Simulation summary

Compound & Symmetry & Case & Theory & Remark & Result \\
\hline
Bi_Ta in a-Cu$_{50}$Ta$_{50}$ & - & mean across local environments, one per site & r2SCAN & not checked against measurements; a learned potential made the glass; only 2 sites gave a value & substitution energy (against bulk Bi and bulk Ta) 1.29 eV \\
aqueous-phase reaction in which H$_{2}$SO$_{5}$ oxidizes the Si-H bond of a SiH$_{2}$(GeH$_{3}$)-H cluster used to model SiGe & - & one-step oxidation mechanism, with 3 additional explicit waters, etchant as a preformed complex at 1 M & ωB97M-V/C-PCM//B3LYP-D4 & this method missed its lab check; the change with temperature is unreliable; B3LYP-D4 and ωB97M-V disagree, so the saddle may be misplaced; probably too high, as this functional overestimates saddles with a long O-O bond & log10 of the Eyring rate per bond in s⁻¹ (80 °C, 1 mol/L of preassociated etchant) -11.8; log10 of the Eyring rate per bond in s⁻¹ (130 °C, 1 mol/L of preassociated etchant) -9.6 \\
Y$_{3}$Al$_{5}$O$_{12}$ garnet & - & Ce substituting for Y & DD-RSH-CAM & - & distance from the Ce atom to its nearest neighbour, O (charge +1) 2.27 Å; displacement of the Ce atom from the lattice site (charge +1) 0.00 Å; distance from the Ce atom to its nearest neighbour, O (charge 0) 2.37 Å; displacement of the Ce atom from the lattice site (charge 0) 0.01 Å; distance from the Ce atom to its nearest neighbour, O (charge -1) 2.42 Å; displacement of the Ce atom from the lattice site (charge -1) 0.01 Å \\
surface reaction Al(CH$_{3}$)$_{3}$Cl(ads) + NiCl(ads) → Al(CH$_{3}$)$_{2}$Cl(ads) + Ni(CH$_{3}$)Cl(ads) on Ni(111) & - & - & harmonic transition-state theory on rev-vdW-DF2 & this method missed its lab check on barriers; a bond is so stretched that an adsorbate may be little more than its pieces; a pose with a barely broken bond is lower; the path may rise further; the path may not begin at the reactant's pose; only an estimate, as no saddle converged & log10 of the backward rate constant in s⁻¹ (300 °C, per site at unit coverages) 6.0 \\
gas-phase silylation reaction MoF$_{5}$ + SiH$_{2}$Cl$_{2}$ → Mo(SiHCl$_{2}$)F$_{4}$ + HF & - & - & ωB97X-D3(BJ) & - & activation entropy at 298 K and 1 bar (from separated reactants, doublet path) -173.1 J/(mol K); zero-point contribution to the activation enthalpy (from separated reactants, doublet path) -2.6 kJ/mol \\
Ta(CH$_{3}$O)$_{4}$(NH$_{2}$)* → Ta(CH$_{3}$O)$_{4}$(NH)* + H* on the N-terminated ε-TaN(10$\bar{1}$1) surface & - & - & harmonic transition-state theory on r2SCAN+rVV10//rev-vdW-DF2 & the same calculation in rev-vdW-DF2 missed its lab check on barriers; a bond is so stretched that an adsorbate may be little more than its pieces & log10 of the forward rate constant in s⁻¹ (200 °C) 2.4; log10 of the forward rate constant in s⁻¹ (300 °C) 4.4; log10 of the forward rate constant in s⁻¹ (400 °C) 5.8 \\
bixbyite indium(III) oxide & - & Cd substituting for In, 1 × 10²⁰ cm⁻³ defects in the -1 charge state on C2 indium sites, excluding phonon scattering by free carriers & r2SCAN + T-matrix and Boltzmann transport & this method missed its lab check on dopants that give free carriers & lattice thermal conductivity at 300 K (with only the defect's mass change) 13.4 W/(m K) \\
GaN with dual cation substitution by Sr (4.17%) and Ge (4.17%) in the layered-hexagonal (h-BN-type) phase, layers held planar & - & zero stress, one Ga$_{44}$Sr$_{2}$Ge$_{2}$N$_{48}$ special quasirandom structure (SQS) & r2SCAN+rVV10 & - & volume per cation site 22.76 Å³; c/a ratio 1.409 \\
α-aluminum oxide & R$\bar{3}$c & Rh substituting for Al, charge +1, spin 1/2, about C1 symmetry, nucleus: Al with 6 O at 1.83 to 2.01 Å, 2.84 Å from the atom with the most spin & r2SCAN on HSE06 geometries & - & quadrupole coupling eQVzz/h of ²⁷Al -2.41 MHz; net spin on the atom (in its Voronoi cell) 0.002 electrons \\
zinc-blende SiGe & F-43m & Hg on Si's site, an ordered alloy, charge 0, spin 1, about C3v symmetry & DD-PBE0 on HSE06 geometries & the ground state is unsure & net spin on all the Ge atoms 1.16 electrons; net spin on all the Hg atoms 0.20 electrons; net spin on all the Si atoms 0.64 electrons \\
O on C's site with added H near the interface of nitrided SiO2 on the polar faces of 4H-SiC & - & depth 0.9 Å into 4H-SiC measured from interface 1, the (0001) Si face of 4H-SiC facing nitrided SiO$_{2}$ & HSE06 & one site in one model; this method missed its lab check & isotropic Si-29 hyperfine coupling of the atom with the most spin (charge state 0) -307.7 MHz \\
amorphous In-Zn oxide (In:Zn = 2:1) & - & O atom (neighbours Zn at 1.91 Å (which has 5 O), Zn at 1.96 Å (4 O), In at 2.12 Å (5 O); 2.52 Å from the defect) at interstitial H (charge -1; as H on metal; nearest metals Zn at 1.8 Å, In at 1.9 Å, Zn at 2.3 Å, Zn at 2.9 Å and In at 3.5 Å) & HSE06 on r2SCAN geometries & such values missed their lab check; a learned potential made the glass; usually not the lowest form at this charge & quadrupole coupling C_Q of ¹⁷O 2.84 MHz; field-gradient asymmetry η 0.52 \\
antiferrodistortive STO & - & Mg substituting for Ti, net spin moment: 1 μB for charge -1, 0 μB for charge -2 & DD-r2SCAN & one charge is never the lowest (negative U); depends on the cell's size; may include a distortion of the host itself; from an extrapolated curve; such values missed their lab check & relaxation energy (charge -1, from the geometry of charge -2) 1.09 eV; Huang Rhys factor (charge -1, from the geometry of charge -2) 29 \\
amorphous In-Ga-Zn oxide (In:Ga:Zn = 5:1:3) & - & O atom (bonded to 4 In; 2.67 Å from the defect) at interstitial H (charge +1; as a hydroxyl; nearest metals Zn at 2.6 Å, In at 2.6 Å, In at 2.7 Å, In at 2.7 Å and In at 2.8 Å) & HSE06 on r2SCAN geometries & such values missed their lab check; a learned potential made the glass & quadrupole coupling C_Q of ¹⁷O -1.30 MHz \\
Rh(C$_{2}$H$_{4}$)$_{2}$* → Rh(C$_{2}$H$_{4}$)* + C$_{2}$H$_{4}$* on the (110) face of RhAl, Al/Rh-terminated, with 5.9 AlCl nm⁻² preadsorbed & - & periodic surface cell of 1.01 square nanometres & harmonic transition-state theory on optB88-vdW//rev-vdW-DF2 & the same calculation in rev-vdW-DF2 missed its lab check on clean surfaces' barriers; the barrier may be too high, as the path starts above the reactants' lowest state; the layer rearranges into a higher form than its reference, and a lower one may exist; the barrier may be too low, as DFT didn't follow the whole path & log10 of the forward rate constant in s⁻¹ (200 °C) -14.2; log10 of the forward rate constant in s⁻¹ (300 °C) -9.4; log10 of the forward rate constant in s⁻¹ (400 °C) -6.0 \\
amorphous InGaZnO4 of low density (5.24 g/cm³) & - & O atom (of a hydroxyl; neighbours Zn at 1.90 Å (which has 4 O), In at 2.14 Å (5 O); H at 0.972 Å; 0.97 Å from the defect) at interstitial H (charge +1; as a hydroxyl; nearest metals Zn at 2.5 Å, In at 2.7 Å, Zn at 3.0 Å, Zn at 3.1 Å and Ga at 3.4 Å) & r2SCAN with half a core hole & such values missed their lab check; a learned potential made the glass; includes a lasting rearrangement of the glass & shift of the onset of the O K-edge absorption (relative to the same atom without the defect) 1.98 eV; shift of the centroid of the O K-edge absorption (relative to the same atom without the defect) 1.28 eV \\